DFT results

Na2Sn2S3 (Cm, No. 8) by DFT-r2SCAN -> magnetic moment per atom 0.00 μB/atom
Rb3TlRe4Te10 (R3) by r2SCAN+rVV10 -> magnetic moment per atom 0.00 μB/atom
Y3Te2Se (P-3m1, No. 164) by DFT-r2SCAN -> magnetic moment per atom 0.00 μB/atom
Ra2SiO4 (C2/m, No. 12) by DFT-r2SCAN -> magnetic moment per atom 0.00 μB/atom
Ni4SiB (P-6, No. 174) by DFT-r2SCAN -> magnetic moment per atom 0.00 μB/atom
delafossite silver indium oxide by DFT-r2SCAN -> magnetic moment per atom 0.00 μB/atom
ordered Sn0.875Ge0.125Se2 (R-3m, No. 166) by DFT-r2SCAN -> magnetic moment per atom 0.00 μB/atom
zinc telluride (P6_422, No. 181) by r2SCAN+rVV10 -> magnetic moment per atom 0.00 μB/atom